Calculated properties

Calculations on the reaction Ru(EtCp)(NC4H4) → C11H12NRu* + H* (by C-H scission, on the surface's metal atoms; Ru(EtCp)(NC4H4) = (ethylcyclopentadienyl)(pyrrolyl)ruthenium) at a full inhibitor layer of aniline (bound by aniline → C6H6N* + ½ H2; 4.5 per nm²), less one molecule per cell, on clean TiN(100) (1.78 nm² cell, gas at 10 Pa) with transition-state theory on rev-vdW-DF2//r²SCAN+rVV10 (remark: not checked against measurements; assumes that the H is carried off; other bonds change too; with estimated vibrations) yield a log10(net TOF / s⁻¹) at 150 °C, without competing reactions of -7.4, a log10(net TOF / s⁻¹) at 250 °C, without competing reactions of -6.2 and a log10(net TOF / s⁻¹) at 350 °C, without competing reactions of -5.3. With transition-state theory on rev-vdW-DF2//r²SCAN+rVV10, we obtain for tricarbonyl(2,3-dimethylbutadiene)ruthenium adsorbed on a-HfO2 (F coverage: 6.7 nm⁻²) (1.19 nm² cell) (remark: not checked against measurements; one patch of a glass that a learned potential made; the slab has a lower form) an Arrhenius parameter Ea of molecular desorption at 250 °C of 0.80 eV, a log10 of the molecular desorption rate constant in s⁻¹ at 150 °C of 9.4, a log10 of the molecular desorption rate constant in s⁻¹ at 250 °C of 11.2 and a log10 of the molecular desorption rate constant in s⁻¹ at 350 °C of 12.4. With transition-state theory on ωB97M-V//r²SCAN+rVV10, we obtain for H2 adsorbed on methylated amorphous SiO2 (a model of SiOCH), with 2.8 Si-CH3 and 1.4 OH per nm², carrying the product of O-H* + Ru(dmpd)2 → O-Ru(dmpd)* + Hdmpd (1.45 nm² cell) (remark: not checked against measurements; one patch of a glass that a learned potential made; the precursor's own reaction is doubtful; the slab may have a lower form) an Arrhenius parameter Ea of molecular desorption at 250 °C of 0.48 eV, a log10 of the molecular desorption rate constant in s⁻¹ at 150 °C of 9.6, a log10 of the molecular desorption rate constant in s⁻¹ at 250 °C of 10.7, a log10 of the molecular desorption rate constant in s⁻¹ at 350 °C of 11.4 and a log10 of the molecular desorption rate constant in s⁻¹ at 450 °C of 12.0. Calculations on the reaction [C5H14NSi]* + Al(iBu)3 → iBu* + [C5H14NSi]Al(iBu)2* (Al(iBu)3 = triisobutylaluminium) at a full inhibitor layer of (dimethylamino)trimethylsilane (bound by SiMe3(NMe2) → SiC5H14N* + ½ H2; 2.0 per nm²) on bare W(110) (1.48 nm² cell) with r²SCAN+rVV10 yield a transition-state Bader charge of the reacting W atom of 0.17 e, a transition-state Bader charge of the reacting N atom of -1.59 e, a transition-state Bader charge of the reacting Al atom of 2.26 e and a transition-state Bader charge of the reacting C atom of -0.44 e. Calculations on the reaction Ru(tmm)(CO)3 → C7H5O3Ru* + H* (by C-H scission; Ru(tmm)(CO)3 = tricarbonyl(trimethylenemethane)ruthenium) at a full inhibitor layer of (dimethylamino)dimethyl(octyl)silane (bound by SiMe2(nOct)(NMe2) → SiC12H28N* + ½ H2; 1.9 per nm²), less one molecule per cell, on bare Ru(0001) (1.57 nm² cell, gas at 10 Pa) with transition-state theory on optB88-vdW//r²SCAN+rVV10 (remark: not checked against measurements; from a constrained structure, not a true saddle; the reference layer relaxed to a lower form; the top may be a constrained point on the way into the layer; with estimated vibrations) yield a log10 of the forward rate constant from the adsorbed state (s⁻¹) at 250 °C of 11.1.